DFT results

rev-vdW-DF2 gives an adlayer of SiH on Mo(110) (1.12 nm² cell) a work function (14.3 per nm²) of 3.85 eV and a mean Bader charge per adsorbate (14.3 per nm²) of -0.13 e.

r2SCAN + T-matrix and Boltzmann transport predicts that Mo on Hf's site in monoclinic HfO2 (P21/c) (charge +2, no free-carrier scattering, 1e20 defects/cm³, averaged over directions) (remark: this method missed its lab check on dopants that give free carriers; the defect's scattering is probably a little low; the host's anharmonic force constants fit less well than usual) has a reduction of the lattice thermal conductivity at 300 K of 11 % and an added thermal resistivity at 300 K of 9.1 m K/kW.

PBEsol ΔSCF on r2SCAN+rVV10 geometries gives a C atom (in a molecule with no bond to the surface; bonded to 3 H and Si; one of 3 alike) of intact adsorbed SiMe3(OEt) on (101) surface of α-cristobalite SiO2 with a single-silanol density of 4.9 nm⁻² (surface coverage 0.61 nm⁻²) (remark: not checked against measurements) a core-level C 1s binding-energy shift (relative to C bonded to 3 H and Si in gaseous SiMe3(OEt)) of -0.14 eV.

DFT-r2SCAN gives Ni segregant at the O-terminated Mo(110)/SiO2(0001) coincidence interface (SiO2 as α-quartz) (most stable interstitial configuration, interfacial area of 1.19 nm² per solute, 17:6 surface-cell matching, rotated 4.7°, strains of -0.9% and -4.3% applied to SiO2) (remark: not checked against measurements; an idealized interface, with no sites tried inside the SiO2; the partner has distorted) a segregation energy from a substitutional site in bulk Mo (negative if bound) of -1.41 eV.

optB88-vdW//rev-vdW-DF2 gives CHCHCHCHCC on tetragonal WSi2(112) with Si termination (remark: the same calculation in rev-vdW-DF2 missed its lab check; the surface itself rearranges) a formation energy (against CH4(g) and H2(g)) of 6.85 eV.

HSE06+D3(BJ)//r2SCAN+rVV10 gives a 6-atom Ni cluster on single-layer hexagonal BN (prior to any reaction with the substrate) (remark: the same calculation in r2SCAN+rVV10 missed its lab check; the flat form isn't level) an energy of the heaped or upright form less the flat-lying form of -0.35 eV.

LAK + Boltzmann transport with a constant mean free path gives C14 HfAl2 (P63/mmc) (r2SCAN structure) (remark: the same calculation in r2SCAN missed its lab check; a component's sign depends on the scattering that is assumed) an ordinary weak-field Hall coefficient at 295 K (negative if electron-like) (field along a) of 5.11 ×10⁻¹⁰ m³/C, an ordinary weak-field Hall coefficient at 295 K (negative if electron-like) (field along c) of 0.039 ×10⁻¹⁰ m³/C and an ordinary weak-field Hall coefficient at 295 K (negative if electron-like) (averaged over directions) of 3.42 ×10⁻¹⁰ m³/C.

LAK predicts that interstitial H in a stack of amorphous Al2O3 between W(110) electrodes with 6.2 more O per nm² (8.6 Å from the electrode's outer plane at interface 1, in the amorphous Al2O3, 8.8×10¹³ per cm²) (remark: one site in one model; a lone defect's would differ; only one void was searched; not checked against measurements) has a formation energy at the electrode's Fermi level (against H2 molecules) of -0.76 eV.

DD-RSH-CAM gives substitutional Cd on the Si site (Cd_{Si}) in beta-Si3N4 (No. 176) (remark: this charge state isn't settled) a distance from the Cd atom to its nearest neighbour, N (charge -4) of 2.06 Å and a displacement of the Cd atom from the lattice site (charge -4) of 0.12 Å.

LAK on r2SCAN geometries gives an O atom (bonded to 2 Ga and 1 Zn; 3.30 Å from the defect) at an O vacancy holding one H (charge +1; as H on metal; the missing O was bonded to 1 In and 2 Zn; nearest metals Zn at 2.0 Å, In at 2.1 Å, Zn at 2.3 Å, Ga at 2.8 Å and Ga at 3.0 Å) in amorphous InGaZnO4 (remark: such values missed their lab check; a learned potential made the glass) a quadrupole coupling C_Q of ¹⁷O of 5.75 MHz.

HSE06+D3(BJ) gives an Al2=O• dangling bond near the a-Al2O3/1L MoS2 interface (1.2 Å into the a-Al2O3 from interface 1) (remark: one site in one model; a metastable level; this method missed its lab check; includes rebonding) a vertical level above valence band of monolayer MoS2 (charge 0 to -1) of 1.90 eV, a relaxation energy after the vertical transition (charge 0 to -1) of 1.59 eV and a mass-weighted displacement ΔQ between the charge states (0/-1) of 13.0 amu^½ Å.

DD-RSH-CAM gives a N interstitial (N_{i}) in polar orthorhombic ZrO2 (remark: a lower state may be missing; this method missed its lab check on levels) a zero phonon line (hole capture at charge -1) of 3.58 eV, a relaxation energy (hole capture at charge -1) of 1.33 eV, a mean phonon energy (hole capture at charge -1) of 81 meV, a lower bound on the Huang Rhys factor (hole capture at charge -1) of 16.5, a classical barrier to nonradiative capture (hole capture at charge -1) of 0.96 eV and an emission peak if radiative (hole capture at charge -1) of 2.25 eV.